Computed values

Task: estimate the r2SCAN+rVV10 result for a Cl atom (bonded to Si of the surface; one of 2 alike) of reacted SOCl2 (split into OS (on Si) and 2 × Cl (on Si)) on bare Si(100) slab with p(2×2) dimer buckling (coverage = 0.85/nm2) (remark: other products may be lower).
Answer: length of the Cl-Si bond to the substrate 2.07 Å and vertical offset Δz from the highest non-H atom of the pre-adsorption surface 1.7 Å

Task: estimate the r2SCAN+rVV10 result for a Cl atom (in Cl2Si; bonded to Si, and to Ir of the surface) of reacted Si2Cl6 (split into Cl2Si (on Ir and O), Cl3OSi (with O from the slab, on Ir) and Cl (on Ir)) on Ir(111)-(2×2) with 0.25 ML of O in fcc sites (coverage = 0.98/nm2) (remark: other products may be lower).
Answer: Cl–Si bond length 2.20 Å, length of the Cl-Ir bond to the substrate 2.45 Å and vertical offset Δz from the highest non-H atom of the pre-adsorption surface 1.2 Å